Computed values

DFT-HSE06 run on an O vacancy with added H near the interface of amorphous ZrO2 on amorphous Al2O3, 5.4 Å into the amorphous ZrO2 from interface 1 (remark: one site in one model; the passivant doesn't stay bonded at the defect; this method missed its lab check) finished: isotropic Zr-91 hyperfine coupling of the atom with the most spin (charge state +2) = -87.2 MHz